Computed values

Q: What does PBE give for Pb8S2Se3Te3 (space group #25) (uniaxial ε_[001] = +2%, ε_⊥ = 0) (remark: doubtful)?
A: The directionally averaged hole effective mass (harmonic mean) is 0.352 mₑ.

Q: What does vdW-DF-C09 give for ZrTiO4 (space group Cmmm) (+0.5% biaxial strain in the (001) plane)?
A: The directionally averaged hole effective mass (harmonic mean) is 1.970 mₑ.

Task: estimate the mBJ result for beta-LiGaO2.
Answer: directionally averaged hole effective mass (harmonic mean) 1.671 mₑ

Q: What does PBE give for La2NiSiO6 (space group #2) (remark: doubtful)?
A: The directionally averaged hole effective mass (harmonic mean) is 3.499 mₑ.

Q: What does LDA give for La3Ti2N3O4 (space group #119) (under 8 GPa pressure)?
A: The directionally averaged hole effective mass (harmonic mean) is 0.536 mₑ.

Q: What does PBE give for Pb2TiSnO6 (space group #123)?
A: The directionally averaged hole effective mass (harmonic mean) is 0.477 mₑ.

Q: What does PBE give for KNbS3 (space group R3m) (remark: doubtful: the gap is so narrow that the bands may be inverted)?
A: The directionally averaged hole effective mass (harmonic mean) is 0.647 mₑ.

Task: estimate the PBE result for YGa2AlN4 (space group #6).
Answer: directionally averaged hole effective mass (harmonic mean) 1.797 mₑ

Q: What does PBEsol give for Sr3VO4 (space group Pm-3m)?
A: The directionally averaged hole effective mass (harmonic mean) is 3.858 mₑ, the isotropic shear modulus μ (Hill approximation) is 65.97 GPa, the Young's modulus (Voigt–Reuss–Hill average) is 164.2 GPa, the highest zone-center phonon frequency of the computed cell is 470.9 cm⁻¹, the Hill-averaged Poisson ratio is 0.245 and the longitudinal acoustic velocity (polycrystalline average) is 6.118 km s⁻¹.

Task: estimate the PW91 result for ordered Ga0.8Al0.2As (space group #8).
Answer: directionally averaged hole effective mass (harmonic mean) 0.074 mₑ

Q: What does LDA give for In2GaAlO6 (space group #8)?
A: The directionally averaged hole effective mass (harmonic mean) is 2.521 mₑ.

Task: estimate the revPBE result for ordered Sn0.5Si0.5O2 (space group #69) (in the unit cell of GeSiO4) (remark: doubtful).
Answer: directionally averaged hole effective mass (harmonic mean) 1.473 mₑ

Q: What does PBE give for BaCaTi2O6 (space group #123) (under +1.8% shear between [110] and [001]) (remark: doubtful)?
A: The directionally averaged hole effective mass (harmonic mean) is 1.257 mₑ.

Q: What does PBEsol+D3(BJ) give for SrGa2As2 (space group #14) ((001) plane strained biaxially by -3%) (remark: doubtful: the k-points may have missed a band edge, or a crossing of bands)?
A: The directionally averaged hole effective mass (harmonic mean) is 0.712 mₑ.

Q: What does AM05 give for ScTaO4 (space group #14) (in the unit cell of YTaO4)?
A: The directionally averaged hole effective mass (harmonic mean) is 2.719 mₑ.

Task: estimate the PBEsol+D3 result for wurtzite AlN (under uniaxial strain of +1.6% in the [0001] direction).
Answer: directionally averaged hole effective mass (harmonic mean) 0.706 mₑ, energy relative to the unstrained structure 2.722 meV atom⁻¹ and axial stress under uniaxial loading (tensile positive) 5.288 GPa